We ran MN12-L on AlGaSSe2 [Imm2, no. 44] (1/1 SL) and found that its onset energy of strong light absorption (abs. coeff. 10/μm) is 3.838 eV, its reflectance at 589 nm is 17.41 %, its real refractive index (589 nm) is 2.432, its k (589 nm) is 0.000, its real refractive index (193 nm) is 2.362 and its k (193 nm) is 1.905.
We ran optB88-vdW on La2Rh4Si4ON [P4/mmm] (1 + 1 superlattice) and found that its mean density of states in a window of roughly ±0.4 eV centred on EF is 0.410 states/eV per atom.
When Ca2Pt2Zn [Immm, no. 71] is calculated with DFT (LDA), the mean density of states in a window of roughly ±0.4 eV centred on EF is 0.388 states/eV per atom.
When a sheet of Ni2AsSe2 is calculated with HSE06+D3(BJ), the calculated Eg is 0.0 eV.
We ran HISS on Cu3Au-type MnNi3 and found that its calculated Eg is 0.0 eV. In experiments on MnNi3 (Pm-3m), the band gap is 0 eV (ordered fcc, metallic, no gap).
We ran DFT (r2SCAN) on Cu4GeS6Sn [P1, no. 1] (2/2 SL) (remark: doubtful: it includes the strain energy of another functional's geometry) and found that its formation energy from the elements is -0.4 eV atom⁻¹.
When C2CdHgN4 [R-3m, no. 166] (2/2 SL) is calculated with DD-PBE0+SOC, the calculated Eg is 2.6 eV.
When CoHfRuSc [P4mm, no. 99] is calculated with SevenNet-l3i5 (machine-learned potential), the Hill-averaged shear modulus GH is 26.21 GPa, the Young's modulus (Voigt–Reuss–Hill average) is 74.42 GPa, the C11 is 237.3 GPa, the C12 is 129.3 GPa, the C13 is 114.6 GPa and the C33 is 208.2 GPa.
When BNiPd [P4/mbm, no. 127] (1/1 SL) is calculated with SOGGA11, the formation energy from the elements is -0.1 eV atom⁻¹.
When SrLaRh [Cmcm] is calculated with DFT (PBEsol), the mean density of states in a window of roughly ±0.4 eV centred on EF is 0.736 states/eV per atom.
When Hf2SeTe [Pmc21, no. 26] is calculated with DFT (r2SCAN), the mean atomic volume is 22 Å³ per atom.
When In2Rh [P4/mmm, no. 123] is calculated with DFT (r2SCAN), the lattice constant a is 4.599 angstrom, the c-axis lattice parameter is 3.007 angstrom, the crystal density is 8.684 g cm⁻³, the mean NN distance is 2.747 angstrom and the average distance d_avg from Rh to the 10 nearest atoms is 2.799 angstrom.
When FeNiRh2Zr8 [P422, no. 89] (1/1 SL) is calculated with DFT (LDA) (remark: doubtful: it includes the strain energy of another functional's geometry), the formation energy from the elements is -0.4 eV atom⁻¹.
We ran DFT (r2SCAN) on BrClH2O2PbSr [P3m1, no. 156] (2/2 SL) and found that its formation energy from the elements is -1.8 eV atom⁻¹.
When Au2BaGa2 [P4/nmm, no. 129] is calculated with DFT (r2SCAN), the formation energy from the elements is -0.6 eV atom⁻¹.
We ran PET-OMAD-S (machine-learned potential) on Ge2Y [P6/mmm, no. 191] and found that its mean atomic volume is 21 Å³ per atom.
When AlBiCsH [P3m1, no. 156] is calculated with DFT (PBEsol), the CBM effective mass is 0.06 m_0.
When CuNiP4U2 [P-4m2, no. 115] (1/1 SL) is calculated with PBEsol+SOC, the calculated Eg is 0.0 eV.
We ran DFT (r2SCAN) on Pd3Pt3Ti2 [R-3m, no. 166] (1/1 SL) and found that its mean atomic volume is 15 Å³ per atom.
When Au3CaGa [I4mm, no. 107] is calculated with DFT (PBEsol), the mean density of states in a window of roughly ±0.4 eV centred on EF is 0.390 states/eV per atom.
We ran N12 on HfZrCS [P-6m2] and found that its mean density of states in a window of roughly ±0.4 eV centred on EF is 0.207 states/eV per atom.
We ran DFT (PBEsol) on NTa [P-62m, no. 189] and found that its calculated Eg is 0.0 eV. In experiments on NTa (P-62m), the band gap is 0 eV (ε, hexagonal, a metal, no gap).
When rutile-type O2Zr is calculated with DFT (LDA), the calculated Eg is 3.3 eV. In experiments on O2Zr (phase not stated), the band gap is 5.6 eV (nominal reported gap).
We ran SCAN on CoGe2LaSi [I4mm, no. 107] and found that its mean density of states in a window of roughly ±0.4 eV centred on EF is 0.361 states/eV per atom.
When an ultrathin sheet of SSb2Se2 (bilayer, 0° twist, Se atop Se) is calculated with r2SCAN+D4, the binding energy per unit area between the two layers is 0.151 J m-2.
When PdPtSi2Zr [I-4m2, no. 119] is calculated with BEEF-vdW, the reflectance at 589 nm is 51.41 %, the real refractive index (589 nm) is 2.974, the k (589 nm) is 2.948, the real refractive index (193 nm) is 1.830 and the k (193 nm) is 2.138.
When AlBeGaTe4 [P1, no. 1] (2/2 SL) is calculated with hybrid DFT (HSE06), the crystal density is 5.080 g cm⁻³, the mean NN distance is 2.515 angstrom, the lattice constant a is 7.191 angstrom, the lattice constant b is 7.192 angstrom, the c-axis lattice parameter is 8.276 angstrom and the average distance d_avg from Al to the 4 nearest atoms is 2.631 angstrom.
We ran hybrid DFT (HSE06) on an ultrathin sheet of Mn2SSe2 (2L, θ = 180°, Se atop Se) and found that its mean density of states in a window of roughly ±0.2 eV centred on EF is 0.211 states/eV per atom, its spin polarization near EF is 100 % and its maximum spin magnetic moment on a single atom is 4.214 μB.
When CdSeSn [Cmme, no. 67] is calculated with PET-OMat-S (machine-learned potential), the formation energy from the elements is -0.2 eV atom⁻¹.
We ran DFT (r2SCAN) on Mo8NbTa [P4/m, no. 83] (1/1 SL) and found that its crystal density is 10.74 g cm⁻³, its mean NN distance is 2.741 angstrom, its lattice constant a is 7.121 angstrom, its c-axis lattice parameter is 3.174 angstrom, its average distance d_avg from Ta to the 8 nearest atoms is 2.775 angstrom and its average distance d_avg from Nb to the 8 nearest atoms is 2.774 angstrom.
We ran hybrid DFT (HSE06) on BiO4Y [C2/c, no. 15] and found that its average distance d_avg from Y to the 8 nearest atoms is 2.370 angstrom.
We ran AM05 on K6OSe2 [P-3m1, no. 164] and found that its directionally averaged hole effective mass (harmonic mean) is 1.318 m_0.